First-principles data

We ran r2SCAN molecular dynamics on a recoiling Al atom in AlSb (aluminium antimonide) [F-43m] (PKA bonded to 4 Sb, 144-atom supercell, T = 0 K, recoil about 3° off [100] and 53° from the direction to a bonded neighbor, impact parameter 2.0 Å with the Sb atom 4.7 Å ahead, single trajectory at a PKA energy of 14.3 eV) and found that its time of the highest potential energy is 178.3 fs, its distance of the struck atom from its site (at the highest potential energy) is 3.94 Å, its closest Al-Al approach in the cell is 2.06 Å, its closest Al-Sb approach in the cell is 2.06 Å and its closest Sb-Sb approach in the cell is 3.20 Å.